DFT results

1. product complex of the gas-phase protolysis Hf(N(CH3)2)3Cp + HCOOH → Hf(N(CH3)2)3(HCOO) + CpH, singlet: ωB97X-D3(BJ) interatomic distance R(Hf-C) for the bond cleaved during the reaction 3.22 Å, Hf-C Mayer bond order (bond broken by the reaction) 0.20, interatomic distance R(H-O) for the bond cleaved during the reaction 2.66 Å, H-O Mayer bond order (bond broken by the reaction) 0.00, Hf-O bond distance (bond that forms during the reaction) 2.26 Å, Mayer bond order for the hafnium–oxygen bond established in the course of the reaction 0.95
2. metathesis reaction HfF4 + In(CH3)3 → Hf(CH3)F3 + In(CH3)2F in the gas phase: ωB97X-D3(BJ) Hf–C internuclear separation for the new bond in the first-listed product 2.20 Å, first-product Mayer bond order for the newly created Hf–C bond 1.03, charge on Hf in the first product from Hirshfeld population analysis 0.97 e, d(In–F) of the new bond in the second product 1.98 Å, Mayer bond order of the new In-F bond in the second product 0.78, q_Hirshfeld(In) in product 2 0.68 e